HSE06 ΔSCF on r2SCAN+rVV10 geometries gives an N atom (in C9H24N3Ti; bonded to 2 C and Ti; one of 3 alike) of the adsorbed product of the step O-H* + Ti(NEtMe)4 → O-Ti(NEtMe)3* + HNEtMe on hydroxylated anatase TiO2(001) surface (4.7 terminal OH/nm²) (adsorption density 0.78 nm⁻²) (remark: not checked against measurements; the real surface's full reconstruction is left out; the product may have lower forms) a core-level N 1s binding-energy shift (relative to N bonded to 2 C and Ti in gaseous Ti(NEtMe)4) of 0.18 eV.
PBEsol on HSE06 geometries gives a complex of gallium incorporated on the silicon sublattice and a silicon-on-carbon antisite (Ga_Si–Si_C) in 4H-silicon carbide (P6_3mc) (4H polytype, charge 0, spin 1/2, on the hexagonal site of Si and the quasi-cubic site of C, about Cs symmetry, nucleus: C with 4 Si at 1.87 to 1.90 Å, 3.11 Å from the atom with the most spin, mean of 2 alike) (remark: a mean over unlike nuclei or directions) a ¹³C Fermi contact term a of 7.08 MHz, an axial component b of the carbon-13 hyperfine tensor (A∥ = a + 2b) of 5.34 MHz and a local spin population from Voronoi analysis of 0.050 electrons.